{"formula": "tin diffusion along the coincidence-site-lattice interface between copper (111) and titanium-terminated TiN(111)", "case": "matched at 4:3 surface cells, rotated by 30°, TiN strained by -2.4% and -2.4%", "xc": "PBEsol", "remark": "the same calculation in r2SCAN missed its lab check; an idealized interface", "diffusion activation energy along [-101], including any defect formation [eV]": 1.59, "diffusion activation energy along [1-21], including any defect formation [eV]": 1.59, "activation energy difference relative to bulk diffusion, along the easiest direction [eV]": -0.18, "difference between grain-boundary and bulk activation energies plus segregation energy (lowest-barrier direction) [eV]": -0.56}
{"formula": "cubic HfC (hafnium(IV) carbide)", "sg": "Fm-3m, No. 225", "case": "in tension along [110], other stresses relaxed", "xc": "r²SCAN", "interatomic distance of the most elongated Hf-C neighbor pair at 12.5% strain in tension [Å]": 2.450, "interatomic distance of the most elongated Hf-C neighbor pair at 15% strain in tension [Å]": 2.479}
{"formula": "alpha-aluminium oxide", "sg": "R-3c, No. 167", "case": "hafnium atom occupying an aluminum lattice site next to a gallium atom occupying an aluminum lattice site, charge 0, spin 1/2, about C3 symmetry, nucleus: O with 3 Al at 1.85 to 2.00 Å and 1 Ga at 1.87 Å, 1.87 Å from the atom with the most spin, mean of 3 alike", "xc": "PBEsol on HSE06 geometries", "remark": "this charge is never the stable one", "¹⁷O A_iso [MHz]": -41.0, "uniaxial hyperfine constant b of the oxygen-17 nucleus (A∥ = a + 2b) [MHz]": -5.01, "nuclear quadrupole coupling constant of ¹⁷O [MHz]": 2.50, "integrated spin magnetization in the atom's Voronoi volume [electrons]": 0.032}
{"formula": "bare anatase TiO2(101)", "case": "band of the Ti-O stretch of O bonded to Hf and two Ti (mixed with the symmetric Hf-O stretch of O bonded to Hf and two Ti; one mode per cell) at the reacting site after the step HfCl4 → HfCl3* + Cl*, 1.2 nm² cell", "xc": "rev-vdW-DF2", "remark": "the product may have lower forms", "mean length of the bonds involved in the stretch [Å]": 1.907}